First-principles data

crystal; space group; case; functional; remark; me* [m_e]
Li₄Cl₃Br; #12; -; DFT-PBEsol; -; 0.44
Cd₅ZnS₆; #12; -; DFT-PBE; -; 0.37
B2Nb2SO7; Cm; -1% biaxial strain in the (010) plane; DFT-PBEsol; -; 2.11
6R-PbI₂; -; -; rev-vdW-DF2; -; 0.33
Pb2ZrHfO6; R3m; -; RPBE; -; 0.38
CaI₂; -; 2D form; DFT-PBEsol; -; 0.60
CdZnSc₄O₈; #216; -; DFT-PBE; -; 0.40
In₅Ga₃Se₅S₃; #6; +2% equibiaxial strain in (001); PBE+D3(BJ); doubtful: the gap is so narrow that the bands may be inverted; 0.07
Ge3N4; P31c; -; PBE+D3(BJ); -; 0.26
W₂Mo₂STe₇; #6; uniaxial [100] strain of +1%; DFT (LDA); -; 0.62
SiGe₂N₄; #11; +3% shear, axes [001] and [010]; DFT-PBE; -; 0.33
rock salt SrTe; -; -1.6% equibiaxial strain in (001); PBEsol+SOC; doubtful; 0.32